Computed values

Calculations on AuMgBa (space group Pnma) with DFT-PBE yield a D_calc of 6.63 g/cc, a decomposition energy (negative if stable) of -30 meV/atom, an E_coh of 2.71 eV/atom and an electronic density of states at the Fermi level N(EF) of 0.79 per eV per atom.
Calculations on Cu3Pt2Ir3 (space group P-6m2) with DFT-r2SCAN yield a D_calc of 17.60 g/cc, a decomposition energy (negative if stable) of 62 meV/atom, an E_coh of 5.60 eV/atom and an electronic density of states at the Fermi level N(EF) of 0.70 per eV per atom.
With DFT-r2SCAN, we obtain for Gd2Rb3O5 (space group P2/m) a D_calc of 5.88 g/cc, a decomposition energy (negative if stable) of 27 meV/atom and an E_coh of 4.94 eV/atom.
With DFT-r2SCAN, we obtain for YScS3 (space group Pnma) a D_calc of 3.59 g/cc, a decomposition energy (negative if stable) of 11 meV/atom and an E_coh of 5.70 eV/atom. In experiments on YScS3 (orthorhombic, Pna21), the density is 3.63 g/cm³ (single crystal, X-ray density).
Calculations on CsBa2Nb3O10 (space group P4/mmm) with DFT-r2SCAN yield a D_calc of 5.63 g/cc, a decomposition energy (negative if stable) of -9 meV/atom and an E_coh of 6.33 eV/atom.
Calculations on TiSr2GeO6 (space group Fm-3m) with DFT-r2SCAN yield a D_calc of 5.69 g/cc, a decomposition energy (negative if stable) of 9 meV/atom and an E_coh of 5.90 eV/atom.
Calculations on S5O8Cl6 (space group C2) with r2SCAN+D4 yield a D_calc of 2.07 g/cc and a decomposition energy (negative if stable) of 133 meV/atom.
With DFT-r2SCAN, we obtain for Li3AlH6 (space group R-3) a D_calc of 1.03 g/cc, a decomposition energy (negative if stable) of -16 meV/atom and an E_coh of 2.57 eV/atom. In experiments on it, the density is 1.02 g/cm³.